KRhSe2 (R3m) by r²SCAN -> formation energy per atom -0.9 eV/atom
HfZrTiTe3S3 (P1, #1) by r2SCAN+D3(BJ) -> formation energy per atom -1.3 eV/atom
Ti2AlN MAX phase, +1% (0001) biaxial strain by HSE06 (remark: without LO-TO splitting) -> ω_max(Γ) 602 cm⁻¹
scandium orthoaluminate (ScAlO3) (Pmn2_1, #31) by SevenNet-0 (machine-learned potential) -> formation energy per atom -3.1 eV/atom